According to DFT-r2SCAN, a (001) slab of RbTiTaO<sub>5</sub> (Pnma) has an IP of 5.71 eV.
At the DFT-HSE06 level, Ag<sub>2</sub>HgGeSe<sub>4</sub> (I-42m) shows a calculated minimum direct band gap of 0.52 eV, a density of 6.24 g/cm3 and a formation energy ΔE<sub>cp</sub> relative to the most competing phases of -5 meV per atom.